Crystal; Symmetry; System; Theory; Remark; Result
wurtzite aluminium nitride; #186; Al interstitial (Al_i), N↑ − N↓ equivalent to 1 μB at q = +2 and 0 μB at q = +1; HISS; "one charge is never the lowest (negative U); such values missed their lab check"; "emission linewidth at 0 K for electron capture by the +2 charge state 0.46 eV; emission FWHM at 0 K for hole capture in charge state +1 0.51 eV"
mixed H/F-terminated Ge(111), made from the one-H-per-top-Ge-atom surface by replacing 4.8 H per nm² with F; -; reaction H(surface) + HF(g) → F(surface) + H2(g), 1.25 nm² supercell; rev-vdW-DF2//r2SCAN+rVV10; r2SCAN+rVV10 missed its lab check on metals; "average reaction energy from zero to this coverage -0.35 eV; ΔE_r averaged over the coverage interval starting at 2.4 nm⁻² and ending at this coverage -0.29 eV"
Si3N4 on Si(001); -; "N atom (bonded to 3 Si at 1.72 to 1.94 Å; 2.5 Å from the defect's centre; 0.8 Å into the amorphous Si3N4 from the interface) at interstitial H (charge -1; 1.0 Å into the Si from the interface) in a stack"; r2SCAN ΔSCF on HSE06 geometries; "atoms' shifts narrowly missed their lab check; one small model of the interface"; N 1s XPS peak shift toward higher binding energy from the average position inside the amorphous Si3N4 before the defect is introduced -1.42 eV
Be/Sn co-doped zinc-blende GaN (8.33% Be and 8.33% Sn, as fractions of cation sites); -; unstressed, disorder represented by a single Ga40Be4Sn4N48 quasirandom cell; r2SCAN+rVV10; -; "effective coordination number of N 3.9; mean bond length at N sites 1.939 Å"
Si0.5Ge0.5(100), with OH on each dimer's Si and H on its Ge, on alternate sides of the row; -; "band of the rock of CH3 bonded to Si (mixed with the antisymmetric Si-C stretch of CH3 bonded to Si; the 2nd highest in wavenumber of 3 such; 2 modes per cell) at the reacting site after the step O-H* + SiMe3(NMe2) → O-SiMe3* + HNMe2, 1.2 nm² cell"; r2SCAN+rVV10; "one random arrangement of the alloy; the product may have lower forms"; "harmonic wave number of the lowest-energy mode in the band 767 1/cm; ω_harm (highest mode of the band) 773 1/cm"
ZrSiO4; I41/amd; vacancy of O next to a vacancy of Si, charge -3, spin 1/2, about Cs symmetry, nucleus: Si with 4 O at 1.62 Å, 3.65 Å from the atom with the most spin; HSE06; the isotropic part lacks core polarization; "²⁹Si HFC A_xx (principal value of smallest magnitude) -19.9 MHz; intermediate-magnitude principal value of the ²⁹Si hyperfine tensor -19.9 MHz; ²⁹Si A-tensor eigenvalue of greatest magnitude -23.1 MHz"
amorphous In-Ga-Zn oxide (In:Ga:Zn = 1:4:1); -; "Ga atom (bonded to 4 O; 2.57 Å from the defect) at interstitial H (charge +1; as a hydroxyl; nearest metals Ga at 2.4 Å, Ga at 2.6 Å, In at 2.6 Å, Zn at 2.8 Å and In at 3.3 Å)"; r²SCAN; "such values missed their lab check; a learned potential made the glass; includes a lasting rearrangement of the glass"; "gallium-71 quadrupolar coupling C_Q -12.9 MHz; asymmetry η_Q of the quadrupole coupling tensor 0.76"
interstitial hydrogen near the SiO2-on-Si0.75Ge0.25(110) interface, Si0.75Ge0.25 strained to Si; -; depth 2.2 Å in Si0.75Ge0.25 (interface 1), 2-fold Si coordination for q = +1, 1-fold for q = -1; HSE06; one site in one model; "total spin moment in charge state +1 0.00 μ_B; length of the shortest bond formed by the H atom, with Si, charge state +1 1.632 Å; atomic charge of H in the intrinsic atomic orbital basis, charge state +1 -0.16 e"
amorphous In-Ga-Zn oxide (In:Ga:Zn = 3:1:1); -; "Zn atom (bonded to 4 O; 3.62 Å from the defect) at an O vacancy holding one H (charge +1; as H on metal; the missing O was bonded to 3 In and 1 Zn; nearest metals In at 2.1 Å, In at 2.2 Å, Zn at 2.6 Å, In at 2.7 Å and Zn at 2.9 Å)"; r²SCAN; "not checked against measurements; a learned potential made the glass; without the cell's charged background, about 0.2 eV higher per unit of positive charge; with the core hole its sign may differ"; "ΔE_B(Zn 1s, initial state) with respect to the pristine-film Zn average -0.05 eV; initial-state contribution to the Zn 1s binding energy shift, referenced to the same atom with no defect present -0.06 eV"
polar Pca2₁ phase of HfO2 with 6.25 cat.% Gd and compensating vacancies on 1.56% of O sites; -; (001) film with ε_xx = ε_yy = -1% in the film plane, one Hf30Gd2O63 SQS supercell, all polar units switched together via the tetragonal phase; r2SCAN+rVV10; "this method missed its lab check; the tetragonal structure is distorted; real films switch at far lower fields"; "intrinsic coercive field for forward switching, from the steepest slope of the energy path 19.5 MV/cm; backward-switching intrinsic E_c, from the steepest gradient of the energy–polarization path 10.5 MV/cm"
clean Ru(0001); -; Ru atom (bonded to H and 6 C, and to 3 Ru of the surface) of intact adsorbed RuCp2, at a coverage of 0.99/nm²; r2SCAN ΔSCF on r2SCAN+rVV10 geometries; "not checked against measurements; partly dissociated, with a bond stretched by over 18%; less sure for a transition metal in a compound"; "core-level Ru 3d5/2 binding-energy shift (relative to Ru bonded to 10 C in gaseous RuCp2, after adding the adsorbate-free surface's work function) -0.81 eV; initial-state part of the Ru 3d5/2 shift (relative to Ru bonded to 10 C in gaseous RuCp2, after adding the adsorbate-free surface's work function) 2.40 eV; final-state (screening) part of the Ru 3d5/2 shift (relative to Ru bonded to 10 C in gaseous RuCp2, after adding the adsorbate-free surface's work function) -3.21 eV"
the aqueous cleavage of the Sc-O bond of Sc(OH)2(H2O)-OSc(OH)2(H2O) (a cluster model of Sc2O3) by water; -; 3 further explicit waters, in pure water, hydrolysis; ωB97M-V/SMD//B3LYP-D4; "this method missed its lab check; includes the metal's uptake of water; the metal may hold too few waters; forms with a further bridge, which can be much lower, were left out"; "free energy of the pre-reaction complex with respect to the isolated reactants at 25 °C -74.1 kJ/mol; transition-state Gibbs energy with respect to the separated reactants (Sc–O scission, 25 °C) -35.6 kJ/mol; ΔG of the product complex vs. separated reactants (25 °C) -45.8 kJ/mol"
single molybdenum atom adsorbed on a suspended MoSi2N4 monolayer; -; -; r2SCAN+rVV10; not checked against measurements; binding energy of the free neutral atom to the sheet (positive if bound) 0.27 eV
single F atom on a freestanding h-BN monolayer with one N vacancy; -; at the permeation transition state, relaxed defect with two inequivalent sides, one labeled upper; r2SCAN+rVV10; -; "total magnetic moment μ_tot (spin contribution) 0.00 μ_B; max. antiparallel local moment (PAW sphere, absolute value) 0.37 μ_B; max. local moment magnitude (PAW sphere) 0.37 μ_B"
cobalt metal; #225; bound vacancy–phosphorus pair, ferromagnetic state, P–Co coordination number 12, including the cost of creating the vacancy, P from gaseous P2; PBEsol on rescaled RPBE geometries; not checked against measurements; "solution energy E_sol excluding zero-point energy -2.34 eV; heat of solution with the ZPE correction calculated in RPBE -2.33 eV"
MoO2I2 adsorbed on Mo(321) precovered with 5.4 Si per nm²; -; 1.11 nm² cell; RPBE//rev-vdW-DF2; "the same calculation in rev-vdW-DF2 missed its lab check on clean surfaces; it may split as it lands"; surface binding energy of the adsorbate, E_b (negative if bound) -2.27 eV